Simulation summary

hybrid DFT (HSE06) predicts that interstitial hydrogen near the interface of a HfO2/SiO2 stack on Si0.75Ge0.25(001) strained to the Si lattice (1.4 Å into the amorphous SiO2 from interface 4, the lower (001) face of Si0.75Ge0.25 against SiO2, bonded to 1 Si at charge +1, bonded to 1 Si at charge -1) (remark: one site in one model; its rebonding leaves an atom further out short of a bond; this method missed its lab check) has a (0/-1) charge transition level above the VBM of Si0.75Ge0.25 of 0.70 eV, a distance below the Si0.75Ge0.25 CBM of the Fermi level at which charge states 0 and -1 have equal formation energy of 0.21 eV, a 0/-1 trap level above the valence band edge of amorphous HfO2 of 4.21 eV, a (0/-1) charge transition level below the CBM of amorphous HfO2 of 1.34 eV, a 0/-1 trap level above the valence band edge of amorphous SiO2 of 4.80 eV and a (0/-1) charge transition level below the CBM of amorphous SiO2 of 2.67 eV.